Calculated properties

| Compound | Space group | Case | Method | Average lattice thermal conductivity at 300 K for a grain size of 20 nm (BTE, r2SCAN, atomic mass of one element modified) [W/mK] |
|---|---|---|---|---|
| calcium zinc oxysulfide | P6_3mc | temperature: 300, grain: 20, mass of: Ca, mass: 150.0 | Boltzmann equation in r2SCAN, with Ca's mass set to 150 | 2.62 |
| chalcopyrite LiGaTe2 | I-42d | temperature: 300, grain: 20, mass of: Li, mass: 107.9 | Boltzmann equation in r2SCAN+rVV10, with Li's mass set to 107.9 | 0.90 |
| CdZnSe2 | P-4m2 | temperature: 300, grain: 20, mass of: Se, mass: 32.1 | Boltzmann equation in r2SCAN, with Se's mass set to 32.1 | 2.43 |
| calcite-type scandium borate | - | temperature: 300, grain: 20, mass of: Sc, mass: 118.7 | Boltzmann equation in r2SCAN, with Sc's mass set to 118.7 | 4.54 |
| Zn3GaAlO6 | R3m | temperature: 300, grain: 20, mass of: Ga, mass: 114.8 | Boltzmann equation in r2SCAN, with Ga's mass set to 114.8 | 5.21 |
| SrAl2S4 | Cccm | temperature: 300, grain: 20, mass of: Sr, mass: 300.0 | Boltzmann equation in r2SCAN, with Sr's mass set to 300 | 2.04 |
| MgPtAu2O4 | P2/m | temperature: 300, grain: 20, mass of: Mg, mass: 195.1 | Boltzmann equation in r2SCAN, with Mg's mass set to 195.1 | 5.21 |
| Ga4ZnSb4Te | R3m | temperature: 300, grain: 20, mass of: Zn, mass: 200.6 | Boltzmann equation in r2SCAN+rVV10, with Zn's mass set to 200.6 | 2.43 |